First-principles data

r2SCAN+rVV10 run on Fm-3m barium oxide (100) with a Pnma cesium sulfide (001) overlayer finished: work of separation = 0.301 J/m2, shortest nearest-neighbor distance across the interface = 3.20 angstrom, interface dipole (ID) = -0.496 eV